As measured, unstrained MnLiO2 (orthorhombic, Pmmn) has a density of 4.2 g/cm³. PBEsol gives MnLiO₂ in #70 ((001) biaxial strain, ε = -0.75%) a unit-cell edge length a of 7.836 Å, a b-axis lattice constant of 7.897 Å, a c-axis lattice parameter of 9.268 Å, a density ρ of 4.349 g/cm3, a mean distance to the closest neighbouring atom of 1.927 Å and a min. O–1NN distance of 1.894 Å.
PBEsol predicts that InScY₆N₈ in #12 ((001) biaxial strain, ε = +2%) has a mean atomic volume of 14.1 Å^3/atom.